DFT results

[DFT-r2SCAN] Ag₄InBi in F4̄3m, #216: unit cell dimension a = 7.951 Å
[DFT-r2SCAN] L21 ScAu₂Al, Ga_Al defect, substituted fraction x = 1/8: unit cell dimension a = 6.551 Å, ⟨d⟩ from the doped site to its 8 NNs = 2.904 Å, relative change in volume per atom = 0.114 %
[DFT-r2SCAN] W₃Pd₁₃ in Amm2, #38, Hf_W defect (next to 11 Pd and 1 W), substituted fraction x = 1/6: unit cell dimension a = 7.667 Å, b lattice parameter = 7.922 Å, c = 7.942 Å, ⟨d⟩ from the doped site to its 12 NNs = 2.792 Å, relative change in volume per atom = 0.988 %
[DFT-PBEsol] Fe₇Ni in P4/mmm, #123, Ru_Fe defect (site 2 of 3), substituted fraction x = 1/28 (remark: doubtful): unit cell dimension a = 4.896 Å, c = 3.464 Å, ⟨d⟩ from the doped site to its 12 NNs = 2.480 Å, relative change in volume per atom = 1.028 %
[DFT-r2SCAN] Ga₅AlSb₆ in Pmm2, #25, In_Al defect, substituted fraction x = 1/4: unit cell dimension a = 4.350 Å, b lattice parameter = 13.08 Å, c = 6.146 Å, ⟨d⟩ from the doped site to its 4 NNs = 2.795 Å, relative change in volume per atom = 0.754 %
[DFT-r2SCAN] CaRh₃O₄ in Pm3̄n, #223: unit cell dimension a = 5.682 Å
[DFT-PBEsol] PrPd₂Si₂ in I4/mmm, #139, Li_Pd defect, 25% Li-doped (remark: not the ground state; doubtful: the run may have ended in a false, metastable or unconverged electronic or spin state): unit cell dimension a = 4.117 Å, c = 10.09 Å, relative change in volume per atom = 0.041 %
[r2SCAN+D3(BJ)] Hf₂Zr₂SnSe₁₀ in P3̄m1, #164: unit cell dimension a = 3.777 Å, c = 30.99 Å
[DFT-r2SCAN] CuGa2AsTe2 in I-4m2: unit cell dimension a = 4.162 Å, c = 17.83 Å, ρ = 5.733 g/cc, mean nearest-neighbour distance = 2.517 Å, minimum distance between any two atoms = 2.489 Å
[DFT-r2SCAN] CuIn₅S₄Se₄ in P4̄2m, #111, Sb_Se defect, substituted fraction x = 1/8: unit cell dimension a = 5.717 Å, c = 11.46 Å, ⟨d⟩ from the doped site to its 3 NNs = 2.778 Å, relative change in volume per atom = 1.109 %
[DFT-r2SCAN] TaNb₆C₃N₄ in Cm, #8: unit cell dimension a = 7.712 Å, b lattice parameter = 2.997 Å, c = 13.49 Å
[DFT-r2SCAN] A15 Ta₃Sn, Ca_Sn defect, substituted fraction x = 1/8: unit cell dimension a = 5.309 Å, ⟨d⟩ from the doped site to its 12 NNs = 3.029 Å, relative change in volume per atom = 0.914 %
[DFT-HSE06] Al2PSb in I-42d, Sn substituting for Sb, 1 in 16: unit cell dimension a = 5.837 Å, c = 11.51 Å, ⟨d⟩ from the doped site to its 4 NNs = 2.666 Å, relative change in volume per atom = 0.111 %
[DFT-PBEsol] Sr₃YRhO₆ in R3̄c, #167, Eu_Y defect, substituted fraction x = 1/4: unit cell dimension a = 9.701 Å, c = 11.29 Å, ⟨d⟩ from the doped site to its 6 NNs = 2.321 Å, relative change in volume per atom = 0.401 %
[DFT-r2SCAN] ordered In₀.₈Al₀.₂Sb in F222, #22, Si_In defect (site 2 of 2), substituted fraction x = 1/12: unit cell dimension a = 6.470 Å, b lattice parameter = 6.468 Å, c = 32.22 Å, ⟨d⟩ from the doped site to its 4 NNs = 2.656 Å, relative change in volume per atom = -0.761 %
[DFT-r2SCAN] monoclinic Ag₂CO₃, Ir_Ag defect, 6.25% Ir-doped: unit cell dimension a = 3.189 Å, b lattice parameter = 9.666 Å, c = 4.937 Å, ⟨d⟩ from the doped site to its 3 NNs = 2.078 Å, relative change in volume per atom = 0.681 %
[DFT-PBEsol] Co₅Ag₃ in P1, #1, Mg_Ag defect (next to 6 Ag and 6 Co), substituted fraction x = 1/12: unit cell dimension a = 2.621 Å, b lattice parameter = 4.601 Å, c = 8.917 Å, ⟨d⟩ from the doped site to its 12 NNs = 2.664 Å, relative change in volume per atom = -0.299 %
[DFT-PBEsol] gamma-WO₃, Pd_W defect (site 1 of 2), substituted fraction x = 1/8: unit cell dimension a = 7.552 Å, b lattice parameter = 7.605 Å, c = 10.71 Å, ⟨d⟩ from the doped site to its 6 NNs = 1.941 Å, relative change in volume per atom = -0.398 %
[DFT-r2SCAN] ordered BaSe₀.₂₅Te₀.₇₅ in Cmmm, #65, P_Se defect, substituted fraction x = 1/4: unit cell dimension a = 9.828 Å, b lattice parameter = 13.91 Å, c = 4.935 Å, ⟨d⟩ from the doped site to its 6 NNs = 3.408 Å, relative change in volume per atom = -0.039 %
[DFT-PBEsol] L12 Ni₃Fe in Pm3̄m, #221, Ir_Ni defect, substituted fraction x = 1/24: unit cell dimension a = 3.503 Å, ⟨d⟩ from the doped site to its 12 NNs = 2.513 Å, relative change in volume per atom = 1.231 %
[DFT-r2SCAN] Cu₅Al₄ in I4/mmm, #139: unit cell dimension a = 7.865 Å, c = 3.746 Å, ρ = 6.101 g/cc, mean nearest-neighbour distance = 2.540 Å, Cu–neighbour distance averaged over the 12 closest atoms = 2.610 Å
[DFT-r2SCAN] ZnSiN₂ in I4̄2d, #122: unit cell dimension a = 4.440 Å, c = 8.299 Å
[DFT-PBEsol] Ti₃Sn in Pm3̄m, #221, Gd_Ti defect, substituted fraction x = 1/24: unit cell dimension a = 4.139 Å, ⟨d⟩ from the doped site to its 12 NNs = 3.010 Å, relative change in volume per atom = 1.959 %
[r2SCAN+D3(BJ)] Ti₂WMoSe₈ in Imm2, #44, As_Se defect (site 3 of 4), substituted fraction x = 1/16: unit cell dimension a = 3.394 Å, b lattice parameter = 25.28 Å, c = 5.880 Å, ⟨d⟩ from the doped site to its 3 NNs = 2.513 Å, relative change in volume per atom = -0.973 %